DFT results

When a N_O-Va_Al pair in α-aluminum oxide (charge -1, spin 1/2, about C1 symmetry, nucleus: Al with 5 O at 1.82 to 2.02 Å and 1 N at 2.00 Å, 2.0 Å from the atom with the most spin) is calculated with PBEsol on HSE06 geometries (remark: the isotropic part lacks core polarization), the ²⁷Al isotropic hyperfine coupling constant is -18.4 MHz and the ²⁷Al anisotropic hyperfine constant b (A∥ = a + 2b) is 1.50 MHz.
We ran PBEsol on HSE06 geometries on a C_N-Va_N pair in AlN (aluminum nitride) (charge +3, spin 1/2, about Cs symmetry, nucleus: Al with 3 N at 1.88 to 1.89 Å and 1 C at 1.93 Å, 1.93 Å from the atom with the most spin) (remark: the isotropic part lacks core polarization) and found that its ²⁷Al isotropic hyperfine coupling constant is -19.9 MHz and its ²⁷Al anisotropic hyperfine constant b (A∥ = a + 2b) is -0.32 MHz.